First-principles data

When ZrTe3 (P21/m) is calculated with HSE06+D3(BJ), the DOS within ~0.4 eV of EF is 0.215 states/eV per atom. When palladium at the iridium position (Pd_Ir) in Ca₂IrNiO₆ (C2/m, No. 12) (substituted fraction x = 1/4) is calculated with PBEsol, the DOS within ~0.4 eV of EF is 0.514 states/eV per atom, the spin polarisation in the vicinity of the Fermi level is -15.27 %, the M_tot per cell is 2.95 μB and the maximum spin magnetic moment on a single atom is 0.757 μB. We ran MS-PBEl on Mo₃Rh (Pm3̄n, No. 223) and found that its DOS within ~0.4 eV of EF is 1.149 states/eV per atom. When a neutral hafnium-on-iron antisite (Hf_Fe) (16-fold site) in HfFe₅ (F4̄3m, No. 216) (24 atoms per supercell) is calculated with r2SCAN, the DOS within ~0.4 eV of EF is 0.427 states/eV per atom, the spin polarisation in the vicinity of the Fermi level is -15.14 %, the M_tot per cell is 42.27 μB and the maximum spin magnetic moment on a single atom is 3.037 μB. When Pd₈Zn₂P (P4/mmm, No. 123) is calculated with HSEsol, the DOS within ~0.4 eV of EF is 0.409 states/eV per atom. We ran r2SCAN on HfZrTaTe₆ (Cm, No. 8) and found that its DOS within ~0.4 eV of EF is 0.431 states/eV per atom. We ran HSE06 on zinc at the aluminum position (Zn_Al) in Zr₃AlC₂ MAX phase (substituted fraction x = 1/6) and found that its DOS within ~0.4 eV of EF is 0.272 states/eV per atom. We ran HSE06 on Sr₂PtCu₃As₄ (P4̄m2, No. 115) and found that its DOS within ~0.4 eV of EF is 0.324 states/eV per atom. We ran HSE06 on Sn3CuAg2 (R-3c) and found that its DOS within ~0.4 eV of EF is 0.326 states/eV per atom and its mixing enthalpy with respect to P63/mmc SnCu and P63/mmc SnAg is 24.06 meV/atom. We ran v2-sregTM on Hf substituting for Nb (site 1 of 3) in TiNb7 (I4/mmm) (1 in 28) and found that its DOS within ~0.4 eV of EF is 1.525 states/eV per atom. We ran BEEF-vdW on YNi3Cu9 (P-1) and found that its DOS within ~0.4 eV of EF is 0.510 states/eV per atom. When CoNiPt₂Se₈ (P1, No. 1) is calculated with r2SCAN+rVV10, the DOS within ~0.4 eV of EF is 0.262 states/eV per atom and the mixing enthalpy with respect to P1 CoPtSe₄ and P1 NiPtSe₄ is -7.969 meV/atom. We ran OFR2 on A15 Ti₃Ir (Pm3̄n, No. 223) and found that its DOS within ~0.4 eV of EF is 1.321 states/eV per atom. We ran HSE06 on Ru₆Ge₂Si (P6̄2m, No. 189) and found that its DOS within ~0.4 eV of EF is 0.881 states/eV per atom. When Zn substituting for Fe in FePt3 (P4/mmm) (1 in 8) is calculated with PBEsol, the DOS within ~0.4 eV of EF is 0.879 states/eV per atom, the spin polarisation in the vicinity of the Fermi level is -2.73 %, the M_tot per cell is 4.338 μB and the maximum spin magnetic moment on a single atom is 3.313 μB. When Nb₅W (C2/m, No. 12) is calculated with r2SCAN, the DOS within ~0.4 eV of EF is 1.142 states/eV per atom. When Ca₄MgAg₅ (P4/mmm, No. 123) is calculated with BEEF-vdW, the DOS within ~0.4 eV of EF is 0.568 states/eV per atom. We ran r2SCAN on W substituting for In in TiAl3-type Pd3In (I4/mmm) (1 in 8) and found that its DOS within ~0.4 eV of EF is 0.459 states/eV per atom. We ran r2SCAN on nitrogen at the oxygen position (N_O) in Cs₄PtO₄ (I4/m, No. 87) (substituted fraction x = 1/16) and found that its DOS within ~0.4 eV of EF is 0.686 states/eV per atom. We ran PBEsol on indium at the iron position (In_Fe) in B2 CoFe (Pm3̄m, No. 221) (substituted fraction x = 1/16) and found that its DOS within ~0.4 eV of EF is 0.832 states/eV per atom, its spin polarisation in the vicinity of the Fermi level is -60.48 %, its M_tot per cell is 67.92 μB and its maximum spin magnetic moment on a single atom is 2.756 μB. We ran HSE06 on the neutral carbon vacancy (Vac_C) in V₃SiC (Pnma, No. 62) (40 atoms per supercell) and found that its DOS within ~0.4 eV of EF is 0.430 states/eV per atom. When gold at the magnesium position (Au_Mg) (14-fold site) in BaMg₆Al₂ (P4/mmm, No. 123) (Au doping level: 8.33%) is calculated with r2SCAN-L, the DOS within ~0.4 eV of EF is 0.443 states/eV per atom. When nickel at the gold position (Ni_Au) in PtAu₂Zn (P4/mmm, No. 123) (substituted fraction x = 1/16) is calculated with SCAN+rVV10, the DOS within ~0.4 eV of EF is 0.251 states/eV per atom. When the neutral nickel vacancy (V_Ni) in ZrTi₂NiSi₄ (Pm, No. 6) (32 atoms per supercell) is calculated with vdW-DF2, the DOS within ~0.4 eV of EF is 0.573 states/eV per atom. When TaVSi (P6̄2m, No. 189) is calculated with PBEsol, the DOS within ~0.4 eV of EF is 0.936 states/eV per atom, the spin polarisation in the vicinity of the Fermi level is -2.45 %, the G_VRH is 101.4 GPa, the Hill Young's modulus EH is 262.5 GPa, the elastic stiffness constant C11 is 347.4 GPa and the elastic stiffness constant C12 is 142.7 GPa. We ran HISS on gold at the vanadium position (Au_V) (12-fold site) in V₃B₂ (P4/mbm, No. 127) (substituted fraction x = 1/18) and found that its DOS within ~0.4 eV of EF is 0.272 states/eV per atom. When a neutral V vacancy (site 2 of 2) in Ta3NbV2C6 (P4mm) (48-atom cell) is calculated with r2SCAN, the DOS within ~0.4 eV of EF is 0.362 states/eV per atom. When chlorine at the sulfur position (Cl_S) in TiSn₃S₄Te₄ (C2/m, No. 12) (substituted fraction x = 1/12) is calculated with BEEF-vdW, the DOS within ~0.4 eV of EF is 0.410 states/eV per atom. We ran r2SCAN on a neutral vanadium-on-zinc antisite in VPd₉Zn₂ (P4/mmm, No. 123) (48 atoms per supercell) and found that its DOS within ~0.4 eV of EF is 0.788 states/eV per atom. We ran PBEsol on copper at the tantalum position (Cu_Ta) (3-fold site) in ε-tantalum nitride (P6̄2m, No. 189) (substituted fraction x = 1/18) and found that its DOS within ~0.4 eV of EF is 0.200 states/eV per atom. We ran PBEsol on Pt substituting for Ag in TiMo5IrAg (Pmm2) (1 in 4) and found that its DOS within ~0.4 eV of EF is 0.994 states/eV per atom. We ran SOGGA on a neutral calcium-on-lanthanum antisite (Ca_La) in Ca₂La₂Ru (P4/mmm, No. 123) (30 atoms per supercell) and found that its DOS within ~0.4 eV of EF is 0.949 states/eV per atom.